Calculated properties

boron nitride (BN) [F-43m] was studied in r²SCAN, where its TD-DFT optical penetration depth δ<sub>p</sub> at λ = 30.4 nm equals 34.7 nm, its TD-DFT optical penetration depth δ<sub>p</sub> at λ = 58.4 nm equals 4.6 nm, its TDDFT reflectance at 30.4 nm equals 3.88 % and its TDDFT reflectance at 58.4 nm equals 45.4 %.
pentavanadium octasulfide (V<sub>5</sub>S<sub>8</sub>) [C2/m] was studied in r²SCAN, where its TD-DFT optical penetration depth δ<sub>p</sub> at λ = 30.4 nm equals 68.0 nm, its TD-DFT optical penetration depth δ<sub>p</sub> at λ = 58.4 nm equals 9.3 nm, its TDDFT reflectance at 30.4 nm equals 0.12 % and its TDDFT reflectance at 58.4 nm equals 27.8 %.